DFT results

HSE06 hybrid DFT predicts that the trigonal LaPd2Sb2Zr(11-20) surface (P-3m1) (film 9.1 angstroms in thickness) (remark: doubtful: it includes the strain energy of another functional's geometry) has a surface energy of 1.14 J/m2.

HSE12 gives rhombohedral BrEu2P (R-3m) a net moment of 3.50 μB/atom.

DFT-LDA gives Zn2TaNb3N8 (R-3m) an energy of formation of -1.29 eV/atom.

r2SCAN meta-GGA gives the P_N (q = 0) defect (site 2 of 2) in monoclinic Al6AsN2P3 (Cm) (36-atom supercell, referenced to the pure elements) a defect formation energy of 1.20 eV.